Calculated properties

r2SCAN meta-GGA run on NbMoBC in Cmcm finished: crystallographic density D_x = 8.13 g cm⁻³, signed distance to the hull of all other phases (positive above) = -47 meV per atom, crystal binding energy relative to isolated atoms = 7.10 eV/atom, DOS at the Fermi level = 0.29 per eV per atom
r2SCAN meta-GGA run on LaZr2CN2 in P-3m1 finished: net magnetization = 0.00 Bohr magnetons per atom
r2SCAN meta-GGA run on FeAu in P4/nmm finished: net magnetization = 1.50 Bohr magnetons per atom
r2SCAN meta-GGA run on Cu2NiAlS4 in P-42m (remark: the magnetic order is undecided) finished: maximum local magnetic moment = 1.24 Bohr magnetons, spontaneous magnetization = 0.00 T, magnitude of the spin polarisation P at the Fermi energy = 0.00 %
r2SCAN meta-GGA run on Ba2Sc2O5 in Ima2, (0 1 0) face finished: specific surface energy = 1.13 J/m2
r2SCAN+rVV10 run on KSrRh3PtBi4 in Pm, (001) surface finished: specific surface energy = 0.66 J/m2
r2SCAN+rVV10 run on InSb2Te4 in R-3m finished: crystallographic density D_x = 6.49 g cm⁻³, signed distance to the hull of all other phases (positive above) = 37 meV per atom, crystal binding energy relative to isolated atoms = 2.80 eV/atom, DOS at the Fermi level = 0.45 per eV per atom
r2SCAN+rVV10 run on CsAsS6 in Pmn21 finished: flatness of the equilibrium crystal habit = 1.03